Simulation summary

Task: estimate the DFT-LDA result for the Na-Pd-In compound NaPd₂In in #139.
Answer: formation energy -0.38 eV per atom